{"formula": "CaAs2O6", "sg": "R3", "xc": "r2SCAN", "density [g/cm³]": 4.29, "energy above competing phases [meV/atom]": 136, "cohesive energy [eV/atom]": 4.56}
{"formula": "NbWMn4AlSi", "sg": "R3m", "xc": "r2SCAN+rVV10", "density [g/cm³]": 9.19, "energy above competing phases [meV/atom]": 175, "cohesive energy [eV/atom]": 4.85, "states at Fermi level [per eV per atom]": 0.55}
{"formula": "SrV3Si2", "sg": "P2/m", "xc": "r2SCAN", "density [g/cm³]": 4.50, "energy above competing phases [meV/atom]": 99, "cohesive energy [eV/atom]": 4.65, "states at Fermi level [per eV per atom]": 0.67}
{"formula": "Li4Cu5AuAs2Cl2", "sg": "I4/mmm", "xc": "r2SCAN", "density [g/cm³]": 5.79, "cohesive energy [eV/atom]": 3.43, "states at Fermi level [per eV per atom]": 0.278}
{"formula": "Al4O5", "sg": "P-1", "xc": "r2SCAN", "density [g/cm³]": 3.70, "energy above competing phases [meV/atom]": 80, "cohesive energy [eV/atom]": 6.16, "states at Fermi level [per eV per atom]": 0.02}
{"formula": "NaZnBi6", "sg": "P3m1", "xc": "r2SCAN", "density [g/cm³]": 8.62, "energy above competing phases [meV/atom]": 8, "cohesive energy [eV/atom]": 2.13, "states at Fermi level [per eV per atom]": 0.06}
{"formula": "Mg3Co2Ru", "sg": "P-3m1", "xc": "PBEsol", "density [g/cm³]": 5.65, "energy above competing phases [meV/atom]": 266, "states at Fermi level [per eV per atom]": 0.53}
{"formula": "AgCuSF6", "sg": "P21", "xc": "r2SCAN+rVV10", "density [g/cm³]": 4.39, "energy above competing phases [meV/atom]": 55, "cohesive energy [eV/atom]": 3.34}
{"formula": "CaMo4Au2", "sg": "R-3m", "xc": "r2SCAN", "density [g/cm³]": 10.37, "cohesive energy [eV/atom]": 4.70, "states at Fermi level [per eV per atom]": 0.582}
{"formula": "Ba2SrNb2As4", "sg": "P21/c", "xc": "r2SCAN", "density [g/cm³]": 5.38, "cohesive energy [eV/atom]": 4.35, "states at Fermi level [per eV per atom]": 0.506}
{"formula": "Cu2Mo2S5", "sg": "P21/c", "xc": "r2SCAN+rVV10", "density [g/cm³]": 5.14, "energy above competing phases [meV/atom]": 40, "cohesive energy [eV/atom]": 4.66}
{"formula": "LiCrVSe4", "sg": "Imma", "xc": "r2SCAN+rVV10", "density [g/cm³]": 4.94, "energy above competing phases [meV/atom]": 64, "cohesive energy [eV/atom]": 3.96, "states at Fermi level [per eV per atom]": 0.39}
{"formula": "SmAgUO5", "sg": "P21/c", "xc": "r2SCAN", "density [g/cm³]": 8.18}
{"formula": "LuAl3O6", "sg": "P212121", "xc": "r2SCAN", "density [g/cm³]": 6.17, "energy above competing phases [meV/atom]": 38, "cohesive energy [eV/atom]": 6.65}
{"formula": "SrCaSc2O5", "sg": "C2/m", "xc": "r2SCAN", "density [g/cm³]": 4.26, "energy above competing phases [meV/atom]": 44, "cohesive energy [eV/atom]": 6.41}
{"formula": "orthorhombic bismuth chromite", "observed": "BiCrO3 (perovskite, C2/c): density 8.715 g/cm³ (from unit-cell volume)", "xc": "r2SCAN+U", "density [g/cm³]": 8.80, "energy above competing phases [meV/atom]": 19}